We ran RPBE//r²SCAN+rVV10 on the etch step (*O)3Si(NH2) + HF(g) → (*O)2SiF(NH2) + *OH (HF breaking the Si-O back bond, with a neighbouring group of the surface as the proton's relay) on NH2-terminated α-cristobalite SiO2(101) at 4.9 NH2 nm⁻² (1.63 nm² supercell) (remark: not checked against measurements; the surface is metastable, as it has a lower form) and found that its energy of adsorption before reaction (negative = favourable) is -0.43 eV, its E_rxn (product minus isolated reactants) is 0.13 eV and its reaction energy from separated reactants to product at the most favorable site found is -0.14 eV.